Simulation summary

At the HISS level, Pt₂Cu₃Al₄ in No. 10 shows a density of states N(E) averaged over approximately EF ± 0.4 eV of 0.264 states/eV per atom.
According to BEEF-vdW, Co-site Ag in L21 Co₂FeAl (25% Ag doping) has a density of states N(E) averaged over approximately EF ± 0.4 eV of 0.668 states/eV per atom, a degree of spin polarisation around EF of -45.23 %, a total magnetic moment per cell of 9.433 μ_B and a highest spin moment of any atom of 2.792 μ_B.
At the r²SCAN level, Ga-site Ge (4-fold site) in Ca₂Ag₄ZnGa₃ in No. 21 (on 1 of 9 sublattice sites) shows a density of states N(E) averaged over approximately EF ± 0.4 eV of 0.435 states/eV per atom.
At the HISS level, neutral interstitial Au in CaPd₃Au in No. 74 (cell size N_atoms = 30) shows a density of states N(E) averaged over approximately EF ± 0.4 eV of 0.264 states/eV per atom.